Q: What does rev-vdW-DF2 give for SiI$_2$(ads) on CoSi$_2$(110) with Co/Si termination (remark: an adsorbate has partly split)?
A: The shortest bond from adsorbate I to surface Co is 2.60 Å, the shortest bond from adsorbate Si to surface Si is 2.47 Å, the shortest bond from adsorbate Si to surface Co is 2.54 Å and the longest I-Si bond length within the adsorbate is 3.06 Å.

Q: What does rev-vdW-DF2 give for CH$_3$I(ads) on CoAl(110) with Al/Co termination?
A: The shortest bond from adsorbate I to surface Co is 2.58 Å, the shortest bond from adsorbate I to surface Al is 3.07 Å, the C-H bond length within the adsorbate is 1.09 Å and the C-I bond length within the adsorbate is 2.24 Å.

Q: What does rev-vdW-DF2 give for CH$_3$CH$_2$I adsorbed on the Co (0001) facet?
A: The shortest bond from adsorbate I to surface Co is 2.61 Å, the C-H bond length within the adsorbate is 1.10 Å, the C-C bond length within the adsorbate is 1.50 Å and the C-I bond length within the adsorbate is 2.27 Å.

Task: estimate the rev-vdW-DF2 result for the cyclic surface species cyclo[CH(SiI$_3$)CHCHCHCH] on the mixed cobalt/silicon-terminated CoSi(100) face.
Answer: shortest bond from adsorbate I to surface Co 2.60 Å, shortest bond from adsorbate C to surface Co 2.07 Å, shortest bond from adsorbate C to surface Si 2.32 Å, longest I-Si bond length within the adsorbate 2.56 Å, Si-C bond length within the adsorbate 1.90 Å and longest C-C bond length within the adsorbate 1.54 Å